First-principles data

crystal  system  functional  remark  min. As-H bond distance [Å]  length of the longest arsenic–hydrogen bond [Å]  As–Si bond length to the surface [Å]  vertical distance above the highest heavy atom of the adsorbate-free surface [Å]
bare Si0.5Ge0.5(100), with buckled dimers (p(2×2))  As atom (bonded to 3 H, and to Si of the surface) of intact adsorbed AsH3, coverage 0.82 per nm²  r2SCAN+rVV10  one random arrangement of the alloy; at best metastable, as a reacted form is lower  1.50  1.51  2.42  1.4